First-principles data

Ti6Pb2O (P-3m1), (10-11) surface, ending in Pb over Ti by r²SCAN → workfunction 3.80 eV
LaPt (Cmcm, No. 63), (001) face, top layer LaPt, then LaPt by r²SCAN → workfunction 3.03 eV
LaPt2Ge2 (P2_1/c, No. 14), (10-1) face, top layer Ge (out of LaGe), then 2 Pt, Pt, LaGe, Ge, Ge, LaGe, Pt, 2 Pt, Pt, LaGe and Ge by r²SCAN → workfunction 4.38 eV
Ba2YbCu3O7 (Pmmm), (010) surface, ending in Cu3O4 over Ba2YbO3 by r²SCAN → workfunction 6.25 eV
ZrTi3Cu2 (P4mm), (100) surface, ending in ZrTiCu over Ti2Cu by r²SCAN → workfunction 3.39 eV
YScAl4 (F-43m, No. 216), (110) face, top layer YScAl2, then 2 Al by r²SCAN → workfunction 3.35 eV
Ti2Ge3Si (Pmma, No. 51), (010) face, top layer TiGe2, then TiGeSi by r²SCAN → workfunction 4.40 eV
Nb3S5 (P1, No. 1), (1-13) face, top layer S (out of 5 S), then 5 Nb by r²SCAN → workfunction 4.96 eV
TaFeP (Pnma, No. 62), (210) face, top layer P, then Ta by r²SCAN → workfunction 4.37 eV
Ca8In3 (P-1, No. 2), (001) face, top layer half a plane of Ca, then 3 Ca by r²SCAN → workfunction 2.57 eV
Sc3Ni4Ge4 (Immm, No. 71), (001) face, top layer ScGe2, then Sc by r²SCAN → workfunction 4.43 eV
D019 Ti3Ga, (10-10) face, top layer TiGa, then 2 Ti by r²SCAN → workfunction 4.11 eV
Ti3CN2 (Immm, No. 71), (001) face, top layer half a plane of TiC, then TiN by r²SCAN → workfunction 3.63 eV
CaBe13 (Fm-3c, No. 226), (100) face, top layer Ca, then 2 Be by r²SCAN → workfunction 2.43 eV
SrFe2P2 (I4/mmm, No. 139), (001) face, top layer half a plane of Sr, then P by r²SCAN → workfunction 1.48 eV
Ti7SiN8 (Fm-3m, No. 225), (311) face, top layer half a plane of Ti, then N by r²SCAN → workfunction 2.86 eV
La5Si2Bi2 (Cmce, No. 64), (001) face, top layer 2 La, then Si by r2SCAN+rVV10 → workfunction 2.47 eV
La3BiAsO (P2_1/m, No. 11), (001) face, top layer Bi, then La by r2SCAN+rVV10 → workfunction 3.43 eV
Sr2ScGeSe5 (Cmc2_1, No. 36), (001) face, top layer Sr, then Se by r2SCAN+rVV10 → workfunction 2.35 eV
LaMg4Cu (P-62m, No. 189), (10-10) face, top layer La, then Mg by r²SCAN → workfunction 2.90 eV
Y10IrAl3 (P6_3/mmc, No. 194), (10-11) face, top layer Y, then 2 Al by r²SCAN → workfunction 3.17 eV
Ti6Rh7Al16 (Fm-3m, No. 225), (110) face, top layer Ti2Rh3Al8, then Ti2Al2 by r²SCAN → workfunction 4.53 eV
Co4Ni (I4/m, No. 87), (110) face, top layer half a plane of Ni, then Co by r²SCAN → workfunction 4.42 eV
Nb2Ir2InSb (I-42d, No. 122), (001) face, top layer half a plane of Ir, then Nb2InSb by r²SCAN → workfunction 4.14 eV